DFT results

A neutral vacant vanadium site in rhombohedral Ba₂O₈SrV₂ [R-3m] (26-atom supercell) was studied in r2SCAN meta-GGA (remark: doubtful: the cell's symmetry or starting geometry may have kept it from a lower structure), where its net spin moment of the cell equals 1 μB and its largest spin moment on one atom equals 0.232 μB.
A substitutional In impurity at the Ru site in trigonal O₆Ru₂Sr [P-31m] (16.7% In-doped) was studied in r2SCAN+D3(BJ) (remark: doubtful: the moment doesn't fit the electron count, so bands are partly filled on this k-mesh), where its net spin moment of the cell equals 1.119 μB and its largest spin moment on one atom equals 1.463 μB.
Nb substituting for Si in In2Si2O7 [C2/m] (25% Nb) was studied in HSE06 hybrid DFT, where its net spin moment of the cell equals 1 μB.
A substitutional C impurity at the N site (next to 4 In) in tetragonal GaIn₄N₅ [I-4] (site fraction 1/15) was studied in SCAN+rVV10 (remark: doubtful: the moment doesn't fit the electron count, so bands are partly filled on this k-mesh), where its net spin moment of the cell equals 0.854 μB and its largest spin moment on one atom equals 0.208 μB.
Within HSE06 hybrid DFT, a substitutional Ni impurity at the Cu site in tetragonal CuOPU [P4/nmm] (site fraction 1/8) is found to have a net spin moment of the cell of 15.98 μB and a largest spin moment on one atom of 1.683 μB.
A substitutional Ta impurity at the Ga site (site 2 of 2) in gamma-gallium monoselenide [R3m] (site fraction 1/14) was studied in r2SCAN meta-GGA, where its net spin moment of the cell equals 2 μB and its largest spin moment on one atom equals 1.090 μB.
A neutral Hf interstitial in cubic F₆HfMn [Fm-3m] (32-atom supercell) was studied in r2SCAN+rVV10, where its net spin moment of the cell equals 24 μB and its largest spin moment on one atom equals 4.406 μB.
A neutral Sb interstitial in LiMnSb [P4/nmm] (24-atom cell) was studied in DFT (PBEsol) (remark: doubtful), where its net spin moment of the cell equals 0.226 μB and its largest spin moment on one atom equals 3.607 μB.
A substitutional Te impurity at the I site in monoclinic bismuth selenide iodide [P2₁/m] (site fraction 1/8) was studied in mBEEF (remark: doubtful), where its net spin moment of the cell equals 0.334 μB and its largest spin moment on one atom equals 0.125 μB.
A substitutional Mg impurity at the In site in orthorhombic In₂MnO₈Te [Cmmm] (site fraction 1/4) was studied in optB86b-vdW+U, where its net spin moment of the cell equals 5.074 μB and its largest spin moment on one atom equals 3.128 μB.
A substitutional Ru impurity at the Cd site in B1 cadmium monosulfide (site fraction 1/27) was studied in optB88-vdW (remark: doubtful: the moment doesn't fit the electron count, so bands are partly filled on this k-mesh), where its net spin moment of the cell equals 0.747 μB and its largest spin moment on one atom equals 0.503 μB.
A neutral vacant Al site (site 1 of 2) in orthorhombic Al₄GeO₁₀Si [Amm2] (48-atom supercell) was studied in r2SCAN+D3(BJ) (remark: doubtful), where its net spin moment of the cell equals 3 μB.